Computed values

* Co(0001), with a full layer of H in fcc hollows, reaction aniline → NHPh* + H* (by N-H scission), 0.84 nm² cell: r²SCAN+rVV10 (remark: this method missed its lab check on barriers) activation barrier from the adsorbed state 2.12 eV, transition-state energy relative to the separated reactants 1.40 eV
* otherwise H-terminated Si(110), reaction AlCl3(g) → AlCl2* + Cl* (dissociative adsorption) at two bonded surface atoms (bare Si and bare Si), 1.25 nm² surface cell: HSE06-D3(BJ)//r²SCAN+rVV10 (remark: r2SCAN+rVV10 missed its lab check on barriers; a higher saddle may lie on the way; the saddle covers only a later part of the step) energy barrier measured from the start of the path 0.04 eV, transition-state energy relative to the separated reactants -2.29 eV, backward reaction barrier 0.03 eV
* Mo(110) with its terrace covered by 3.6 F per nm², etch step *MoF3 + *F → MoF4(g) (the Mo is an adatom, and takes F from the terrace), 1.12 nm² surface cell: RPBE//r²SCAN+rVV10 (remark: not checked against measurements; a structure isn't fully relaxed) E_act 0.25 eV, reverse barrier from the adsorbed products 0.13 eV
* α-cristobalite SiO2 cut along the (101) plane and hydroxylated to 4.9 Q³ Si–OH groups per nm², etch step (*O)3Si(NH2) + HF(g) + H2O(g) → (*O)3SiF + H2O(g) + NH3(g) (HF replacing NH2, with H2O as the proton's relay), 1.63 nm² surface cell: HSE06-D3(BJ)//r²SCAN+rVV10 with a CCSD(T) cluster correction (remark: r2SCAN+rVV10 missed its lab check on barriers) activation energy from the adsorbed state 0.66 eV, transition-state energy relative to the separated reactants -0.53 eV, reverse barrier from the adsorbed products 1.25 eV, overall energy barrier (largest increase from any state to a subsequent one, including desorption) 1.17 eV
* otherwise clean Si(001)-2×1, with one Sn atom as the first atom's partner in its dimer, reaction H* + H* → H2(g) (recombinative desorption) at neighbouring atoms of two dimers in one row (Si-H and Si-H), 2.36 nm² cell: rev-vdW-DF2//r²SCAN+rVV10 (remark: r2SCAN+rVV10 missed its lab check on barriers) E_act 1.87 eV, reverse barrier from the adsorbed products 0.32 eV
* TiN(100) (clean surface), reaction SiH3(NSi2H6) → SiH2(NSi2H6)* + H*, 1.16 nm² supercell: rev-vdW-DF2//r²SCAN+rVV10 (remark: r2SCAN+rVV10 missed its lab check on barriers) activation barrier from the adsorbed state 1.08 eV, transition-state energy relative to the separated reactants -0.47 eV
* hydroxylated α-Al2O3(0001), with 15.3 bridging OH per nm², reaction O-SiMe3* + H2O → O-H* + SiMe3(OH) (inhibitor's displacement; following O-H* + SiMe3(NMe2) → O-SiMe3* + HNMe2; the grafted Si is bonded to one O of the surface), 1.37 nm² cell: HSE06-D3(BJ)//r²SCAN+rVV10 (remark: not checked against measurements; other bonds change too; the saddle covers only part of the step) activation energy from the adsorbed state 2.06 eV, transition-state energy relative to the separated reactants 1.43 eV, reverse barrier from the adsorbed products 2.11 eV
* Ge(100)(2×1) with two H atoms per dimer (one on each Ge), etch step (*Ge)2GeF2 + H2O(g) → (*Ge)GeF2(OH) + *GeH (H2O breaking the Ge-Ge back bond; once the site has reacted with 1 HF), 1.28 nm² surface cell: rev-vdW-DF2//r²SCAN+rVV10 (remark: r2SCAN+rVV10 missed its lab check on barriers) activation energy from the adsorbed state 1.52 eV, transition-state energy relative to the separated reactants 1.18 eV, ΔE‡_rev 0.89 eV, largest energy rise from any state to a later one on the reaction profile (overall barrier) 1.52 eV